near-interface O vacancy with 2 N substituting for 2 adjacent O in model 2 of a-SiO2 on a-InGaZnO4, 0.5 Å into the amorphous InGaZnO4 from interface 2 by r²SCAN (remark: one site in one model; a metastable level in HSE06; the glass itself may hold the carrier; involves a charge at which two N have bonded as N2 or its anion; a nearby site is lower; a lower state of another sort isn't counted; the defect moves or rebonds away from this site; includes a wider rearrangement of the stack; an unsure charge correction; the same calculation in HSE06 missed its lab check) => (+4/+3) charge transition level above the VBM of amorphous InGaZnO4 0.87 eV, (+3/+2) charge transition level above the VBM of amorphous InGaZnO4 0.69 eV
nitrogen substituting for oxygen together with added fluorine near the amorphous Al2O3/amorphous InGaZnO4 interface, 0.2 Å into the amorphous InGaZnO4 from interface 1 by TASK (remark: one site in one model; the glass itself may hold the carrier; includes a wider rearrangement of the stack; its depth differs with its charge; the same calculation in HSE06 missed its lab check) => (+4/-1) charge transition level above the VBM of amorphous InGaZnO4 1.52 eV, (+4/-2) charge transition level above the VBM of amorphous InGaZnO4 1.51 eV
oxygen interstitial near the heterointerface of an amorphous HfO2 film on amorphous InGaZnO4, 0.0 Å into the amorphous HfO2 from interface 1, bonded to 2 O at charge +2, bonded to 1 Ga + 1 Hf + 1 Zn at charge -2 by r²SCAN (remark: one site in one model; one charge is only metastable; includes a wider rearrangement of the stack; the defect moves or rebonds away from this site; the same calculation in HSE06 missed its lab check) => (0/-1) charge transition level above the VBM of amorphous InGaZnO4 1.96 eV